Simulation summary

With PBE, we obtain for orthorhombic W$_{2}$VSi$_{6}$ [Fmmm] a density of states within about 0.2 eV of the Fermi energy of 0.321 states/eV per atom.